a freestanding (101)-oriented tetragonal ZrO2 (P42/nmc) thin film with a thickness of 5 cation layers (indexed using lattice constants 3.6 × 3.6 × 5.2 Å, O-to-N exchange, 1 × (3 O out, 2 N in) per face per lateral cell of 45 Å²) was studied in r2SCAN+rVV10 (remark: not checked against measurements; it may have no barrier to the lower form; only metastable), where its mean bond length of N bound to 3 cations (at the face with the higher vacuum level) equals 2.12 Å, its mean Bader charge of N bound to 3 cations (at the face with the higher vacuum level) equals -1.65 e, its mean bond length of O bound to 2 cations (at the face with the higher vacuum level) equals 2.03 Å, its mean Bader charge of O bound to 2 cations (at the face with the higher vacuum level) equals -1.33 e, its mean bond length of O bound to 3 cations (at the face with the higher vacuum level) equals 2.20 Å and its mean Bader charge of O bound to 3 cations (at the face with the higher vacuum level) equals -1.36 e. a freestanding (10-10)-oriented film of wurtzite AlN (P63mc, 6 cation layers thick) (clean surface, 3×2 supercell) was studied in r2SCAN+rVV10 (remark: not checked against measurements), where its mean bond length of N bound to 3 cations (at the surface) equals 1.80 Å, its mean Bader charge of N bound to 3 cations (at the surface) equals -2.33 e, its mean bond length of N bound to 4 cations (at the surface) equals 1.88 Å and its mean Bader charge of N bound to 4 cations (at the surface) equals -2.43 e. the 4-cation-layer rutile (P42/mnm) TiO2(110) slab in vacuum (2×1 in-plane cell, NH takes the place of 2 of the oxygen atoms per 38 Å² of each surface) was studied in r2SCAN+rVV10 (remark: not checked against measurements), where its mean bond length of N bound to 3 cations (inside the film) equals 1.91 Å and its mean Bader charge of N bound to 3 cations (inside the film) equals -1.33 e. Within r2SCAN+rVV10, a freestanding (10-10)-oriented film of wurtzite GaN (P63mc, 6 cation layers thick) (no adsorbates) (remark: not checked against measurements) is found to have a mean bond length of N bound to 3 cations (at the surface) of 1.86 Å, a mean Bader charge of N bound to 3 cations (at the surface) of -1.54 e, a mean bond length of N bound to 4 cations (at the surface) of 1.94 Å and a mean Bader charge of N bound to 4 cations (at the surface) of -1.59 e. Within r2SCAN+rVV10, a slab model of the orthorhombic Pca21 HfO2 (011) surface (free-standing, 8 cation layers) (polar axis: c, substitution: 3 O → 2 N, substitutions per face per cell: 1, cell area: 37 Å²) (remark: not checked against measurements) is found to have a mean bond length of N bound to 3 cations (at the polarization's positive face) of 2.13 Å, a mean Bader charge of N bound to 3 cations (at the polarization's positive face) of -1.75 e, a mean bond length of O bound to 3 cations (at the polarization's positive face) of 2.10 Å and a mean Bader charge of O bound to 3 cations (at the polarization's positive face) of -1.31 e. Within r2SCAN+rVV10, a slab model of the orthorhombic Pca21 Hf0.5Zr0.5O2 (110) surface (free-standing, 8 cation layers) (polar axis c, Hf and Zr in alternate planes, with 1 × (3 O replaced by 2 N) on each face per 37 Å² cell) (remark: not checked against measurements) is found to have a mean bond length of N bound to 3 cations (at the face with the higher vacuum level) of 2.14 Å, a mean Bader charge of N bound to 3 cations (at the face with the higher vacuum level) of -1.77 e, a mean bond length of O bound to 3 cations (at the face with the higher vacuum level) of 2.11 Å and a mean Bader charge of O bound to 3 cations (at the face with the higher vacuum level) of -1.32 e.